formula	symmetry	system	measured	theory	result
ordered ZnTe₀.₂₅Se₀.₇₅	#215	-	-	PET-MAD-S 1.6 (machine-learned potential)	shear modulus (Hill average) 28.13 GPa; Young's modulus (Hill average) 72.29 GPa; highest zone-centre vibration of the computed cell 202.8 cm⁻¹; energy of mixing from ZnTe and ZnSe in the F-43m structure 17.43 meV/atom
LiZn	-	(111)-oriented slab, ~14 Å thick, outermost Li replaced by Cu	-	r2SCAN	work function 4.3 eV
Cs₂S₃ (dicesium trisulfide)	#36	(100)-oriented surface, 7.8-Å-thick slab	-	PBE	ionization energy 4.1 eV
(111) body-centered cubic tantalum surface	-	6.6-Å-thick slab	work function = 4 eV (bcc, single crystal, (111) face, thermionic emission)	PBE	work function 3.8 eV
ordered ZnSe₀.₅Te₀.₅	#156	-	-	RPBE	electron effective mass 0.09 electron masses
MgCdZn₂O₄	#160	-	-	PBEsol	elastic constant C13 87.53 GPa; elastic constant C33 223.4 GPa; elastic constant C44 24.39 GPa; Poisson's ratio (Hill average) 0.380
Ru (ruthenium)	-	(11-20)-oriented surface, 8.2-Å-thick slab	Ru (P63/mmc): work function = 4.5 eV	PBE	work function 4.4 eV
(001) B1 cadmium oxide surface	-	7.1-Å-thick slab	bulk CdO (Fm-3m): optical gap = 2.1 eV (mostly optical data, may exceed electronic gap)	AM05	calculated band gap 0.0 eV